Simulation summary

rhombohedral MgZnSn₂O₆ (R3) was studied in revPBE (remark: doubtful: it includes the strain energy of another functional's geometry), where its enthalpy of formation equals -1.6 eV per atom. Within PET-OMat-S (machine-learned potential), Zr2TiMoTe8 (P2/m) (remark: doubtful: it includes the strain energy of another functional's geometry) is found to have an enthalpy of formation of -0.6 eV per atom. Within PET-MAD-S 1.6 (machine-learned potential), rhombohedral Ga₄Al₃P₃As₄ (R3m) is found to have an enthalpy of formation of -0.5 eV per atom. When RuSi (phase not stated) is measured, the formation enthalpy is -67 kJ/mol (298 K). Within PET-OMAD-S (machine-learned potential), tetragonal RuSi (P4/nmm) is found to have an enthalpy of formation of -0.5 eV per atom. Within rev-vdW-DF2, trigonal Ti₄STe₇ (P3m1) is found to have an enthalpy of formation of -0.7 eV per atom. hexagonal LuCo₄B (P6/mmm) (FM state) was studied in r2SCAN+rVV10 (remark: doubtful: it includes the strain energy of another functional's geometry), where its enthalpy of formation equals -0.3 eV per atom. Be2HfCo (Fm-3m) was studied in MACE-MPA-0 (machine-learned potential), where its enthalpy of formation equals -0.1 eV per atom. Within LDA, orthorhombic CuSnAlAs₂ (Pmmm) is found to have an enthalpy of formation of 0.2 eV per atom.